Calculated properties

formula; system; functional; remark; result
As-for-Si substitution at a Si dangling bond with three N back-bonds near the interface of Si₃N₄ on polar Al₀.₂₅Ga₀.₇₅N surfaces; 5.1 Å from the N-face Al₀.₂₅Ga₀.₇₅N (0001̄) interface (interface 2) into the amorphous Si₃N₄; r2SCAN; "one site in one model; one charge is only metastable; the same calculation in HSE06 missed its lab check"; E(-1/-2) − EV, with EV of Al₀.₂₅Ga₀.₇₅N 3.00 eV
aluminum vacancy near the Al₂O₃/Al₀.₂₅Ga₀.₇₅N(0001) interface; 4.1 Å deep in Al₀.₂₅Ga₀.₇₅N from interface 2, the N-polar (0001̄) face of Al₀.₂₅Ga₀.₇₅N in contact with Al₂O₃, 4-fold N coordinated; r2SCAN; "one site in one model; a metastable level in HSE06; a broken-symmetry spin state; the same calculation in HSE06 missed its lab check"; E(+1/0) − EV, with EV of Al₀.₂₅Ga₀.₇₅N 0.21 eV